Simulation summary

| Formula | Space group | Method | ωp,intra [eV] |
|---|---|---|---|
| Mg5InGa intermetallic | P4/mmm, no. 123 | r2SCAN, from the optical spectrum | 5.03 |